DFT results

* NiCp2 adsorbed on bare RuAl(110), coverage 1.00 per nm², intact: r2SCAN+rVV10 (remark: partly dissociated, with a bond stretched by over 18%) largest change in d(C–C) from the free to the adsorbed molecule 0.078 angstrom, largest change in C-H bond length on adsorption 0.017 angstrom
* HfCp(NMe2)3 adsorbed on bare β-Mo2N(001), adsorbed as the whole molecule, 0.69 per square nanometre: r2SCAN+rVV10 (remark: partly dissociated, with a bond stretched by over 18%; the surface is metastable, as it has a lower form) largest change in d(C–C) from the free to the adsorbed molecule 0.089 angstrom